Q: What does DFT (r2SCAN) give for CsNa3Th2F12 (space group P3, no. 143)?
A: The average volume per atom is 16.5 Å^3/atom.

Q: What does DFT (r2SCAN) give for alpha-quartz-type GaAsO4 (space group P3121, no. 152)?
A: The density is 4.20 g/cc, the ΔE vs. competing phases is -60 meV atom⁻¹ and the cohesive energy Ec is 4.50 eV/atom.
Experiment gives it a density of 4.2 g/cm³ (hexagonal, calculated from X-ray cell).

Task: estimate the hybrid DFT (HSE06) result for CrVF5 (space group C2/c).
Answer: computed direct band gap 2.93 eV

Task: estimate the DFT (r2SCAN) result for TlMnF4 (space group C2/c, no. 15) (remark: the magnetic order is undecided).
Answer: magnetic moment per atom 0.67 μ_B/atom

Q: What does DFT (r2SCAN) give for Li2Gd2InSn (space group P-4m2)?
A: The average volume per atom is 24.6 Å^3/atom.

Task: estimate the r2SCAN+U result for PbMn2OF4 (space group Imm2, no. 44).
Answer: maximum on-site magnetic moment 4.26 μ_B, net magnetization 0.00 T and energy change from FM to the most stable non-FM ordering -10 meV per magnetic atom

Task: estimate the an optimally tuned hybrid with spin-orbit coupling result for CaHgO2 (space group R-3m).
Answer: computed Eg 4.46 eV

Q: What does r2SCAN+rVV10 give for HfNF (space group R-3m)?
A: The formation energy is -2.86 eV/atom.

Q: What does DFT (r2SCAN) give for GdYbO2F (space group P-3m1)?
A: The density is 8.96 g/cc, the ΔE vs. competing phases is 90 meV atom⁻¹ and the cohesive energy Ec is 6.17 eV/atom.

Q: What does DFT (r2SCAN) give for SrCdFe2O6 (space group P21, no. 4)?
A: The computed Eg is 0.00 eV.

Q: What does r2SCAN+rVV10 give for Cs2SnO3 (space group Cmc21, no. 36)?
A: The formation energy is -1.73 eV/atom.

Q: What does the Wannier-Mott model (on r2SCAN's masses and permittivity) give for RbCaAs (space group P4/nmm)?
A: The computed binding energy of the exciton associated with the optical gap is 0.11 eV.

Task: estimate the DFT (r2SCAN) result for NdHO (space group P-62m, no. 189).
Answer: average volume per atom 12.2 Å^3/atom

Q: What does hybrid DFT (HSE06) give for Ni7O8 (space group P21/m)?
A: The HSE06 band gap is 1.41 eV.

Q: What does DFT-PBE give for Na2PtSb2 (space group Cmcm, no. 63) (spin-unpolarized)?
A: The average volume per atom is 26.9 Å^3/atom.

Q: What does hybrid DFT (HSE06) give for stannite Cu2CdSiTe4 (space group I-42m)?
A: The computed Eg is 1.29 eV.

Q: What does BEEF-vdW give for γ-Nb4N3 (space group I4/mmm, no. 139) (compare: mixture)?
A: The BEEF-vdW formation energy is -0.917 eV/atom, the Bayesian error estimate for the energy of formation (BEEF-vdW) is 0.184 eV/atom, the ensemble error estimate for the energy with respect to the mixture of competing phases is 23 meV atom⁻¹ and the ensemble probability of stability against decomposition into its competing phases is 0.0 %.

Q: What does r2SCAN+rVV10 give for Cs2BaI4 (space group I-42d, no. 122)?
A: The formation energy is -1.91 eV/atom.

Task: estimate the DFT (r2SCAN) result for ZnMn2O3 (space group Imm2, no. 44).
Answer: density 4.95 g/cc, ΔE vs. competing phases 14 meV atom⁻¹ and cohesive energy Ec 4.54 eV/atom

Q: What does DFT (r2SCAN) give for CsBaAlF6 (space group F-43m, no. 216)?
A: The average volume per atom is 16.4 Å^3/atom.

Task: estimate the r2SCAN+rVV10 result for FrSbPo2 (space group R-3m, no. 166).
Answer: formation energy -0.44 eV/atom

Q: What does DFT-PBE give for Ba3GeO5 (space group I4/mcm, no. 140)?
A: The formation energy is -2.48 eV/atom.

Task: estimate the r2SCAN+rVV10 result for WMoO6 (space group Pmc21).
Answer: bulk modulus K 70 GPa

Task: estimate the PBEsol+DMFT at 600 K, paramagnetic result for Mn5O8 (space group R-3m) (double counting: following, kelvin: 600).
Answer: DMFT gap in the paramagnetic phase 2.5 eV, largest PM-state long-lived site magnetic moment along one axis calculated with DMFT 4.8 μ_B and highest DMFT-calculated instantaneous local moment along the quantization axis 4.81 μ_B

Q: What does DFT (r2SCAN) give for CaCu2Si2 (space group I4/mmm, no. 139)?
A: The magnetic moment per atom is 0.00 μ_B/atom.

Task: estimate the DFT (r2SCAN) result for Zn3MnS4 (space group P3m1, no. 156).
Answer: formation energy -1.01 eV/atom

Q: What does DFT (r2SCAN) give for Y3Pd2Zn2Si4 (space group C2/m, no. 12)?
A: The formation energy is -0.85 eV/atom.

Task: estimate the hybrid DFT (HSE06) result for SrSnN2 (space group Pna21).
Answer: computed Eg 2.42 eV

Q: What does r2SCAN+U give for NaNiF3 (space group R3c, no. 161)?
A: The magnetic moment per atom is 0.00 μ_B/atom.
Experiment gives NaNiF3 (phase not stated) a saturation moment per atom of 0.0118 μB (in a saturating field, 77 K, weak ferromagnetic moment of canted antiferromagnet).

Q: What does DFT (r2SCAN) give for Gd4W4Os11 (space group R-3m, no. 166)?
A: The formation energy is -0.05 eV/atom.

Task: estimate the DFT (r2SCAN) result for Li3Be2O2F3 (space group P-3m1).
Answer: average volume per atom 7.4 Å^3/atom

Task: estimate the a test of r2SCAN's magnetic order (no splitting calculated) result for Mn2CoH7 (space group R-3m).
Answer: average altermagnetic spin splitting (HSE06) 0.000 eV